First-principles data

| Crystal | Space group | System | Method | Remark | Result |
|---|---|---|---|---|---|
| GeSi3(001) surface | No. 59 | 16.4 Å film, hydrogen-capped | HSE12 | - | electron affinity 3.49 eV |
| Na3Mg2BiO6 | No. 12 | substitutional Rb on the Na site (site 1 of 2), 1 in 12 | r2SCAN | - | a 5.467 Å; b 9.429 Å; lattice parameter c 5.811 Å; mean distance between the dopant and its 6 nearest neighbours 2.580 Å; relative change in mean atomic volume 3.243 % |
| Au3InBiSb | Amm2 | - | rSCAN | doubtful: it includes the strain energy of another functional's geometry | mixing energy relative to Au3InBi2 and Au3InSb2 in the Cmcm structure 0.695 meV per atom |
| Al5GaPAs2Sb3 | No. 8 | - | HSE06 | - | mixing energy relative to Ga6PAs2Sb3 and Al6PAs2Sb3 in the Cm structure 8.395 meV per atom |
| WC-type niobium(III) nitride | - | substitutional Sb on the Nb site, 1 in 18 | HSE06 | - | substitution energy 6.10 eV |
| zinc metagermanate ilmenite | - | substitutional Zr on the Zn site, 1 in 8 | HSE06 | - | calculated widest DOS gap near the Fermi level EF 2.638 eV; calculated electronic gap between occupied and empty levels 1.906 eV |
| HfCoSi | Pnma | Bi substituting for Co, 1 in 8 | optB88-vdW | doubtful: it includes the strain energy of another functional's geometry | substitution energy 4.70 eV |
| Cd5S2Se3(11-20) surface | No. 160 | 4.2 Å film | HSE06 | - | calculated energy gap 2.87 eV |
| V2CrMn | No. 225 | neutral N interstitial, 32-atom cell | LDA | - | DOS within ~0.4 eV of EF 0.697 states/eV per atom |
| Y2Pd2In | No. 127 | - | HSE12 | - | DOS within ~0.4 eV of EF 0.380 states/eV per atom |
| TiNbV4 | No. 216 | neutral vanadium antisite on the Nb site, 24-atom cell, from the pure elements | PET-OMAD-S (machine-learned potential) | - | formation enthalpy 0.47 eV |
| Nb3V3Pt2(10-10) surface | No. 155 | 6.1 Å film | PBEsol | - | work function φ 4.14 eV |